antiferrodistortive SrTiO3, Co on the Ti site (Co_Ti), charge -1, spin 2, about C1 symmetry, nucleus: Ti with 6 O at 1.88 to 2.05 Å, 3.89 Å from the atom with the most spin; PBEsol on HSE06 geometries (remark: hardly checked against measurements for such a metal; the ground state is unsure; some of the distortion may be the host's own); isotropic ⁴⁷Ti hyperfine coupling a: -0.77 MHz; axial ⁴⁷Ti hyperfine coupling b (A∥ = a + 2b): -0.40 MHz
monoclinic HfO2 (P21/c, #14), pair made of F on the O site and Ti on the Hf site (F_O–Ti_Hf), charge 0, spin 1/2, on the O site with 3 Hf at a mean 2.08 Å, about C1 symmetry, nucleus: Ti with 6 O at 2.00 to 2.32 Å and 1 F at 2.21 Å, part of the defect and with the most spin; r2SCAN on HSE06 geometries (remark: transition-metal guests' couplings missed their lab check; much of the isotropic part may be the PAW potential's error; the orbital term is left out, and may be large; in a test radical the isotropic part was over 25% off the all-electron value); isotropic ⁴⁷Ti hyperfine coupling a: 28.8 MHz
rutile TiO2, Tc on the Ti site (Tc_Ti), charge +1, spin 1, about C2 symmetry, nucleus: Ti with 6 O at 1.93 to 1.99 Å, 3.58 Å from the atom with the most spin, mean of 2 alike; DFT-HSE06 (remark: hardly checked against measurements for such a metal); isotropic ⁴⁷Ti hyperfine coupling a: -1.11 MHz; axial ⁴⁷Ti hyperfine coupling b (A∥ = a + 2b): -0.22 MHz
baddeleyite (ZrO2), pair made of La on the Zr site and Ti on the Zr site (La_Zr–Ti_Zr), charge 0, spin 1/2, about C1 symmetry, nucleus: Ti with 6 O at 1.85 to 2.14 Å, part of the defect, 2.89 Å from the atom with the most spin; r2SCAN on HSE06 geometries (remark: transition-metal guests' couplings missed their lab check; a lower, rearranged state exists; in a test radical the isotropic part was over 25% off the all-electron value); isotropic ⁴⁷Ti hyperfine coupling a: 2.43 MHz; axial ⁴⁷Ti hyperfine coupling b (A∥ = a + 2b): -0.17 MHz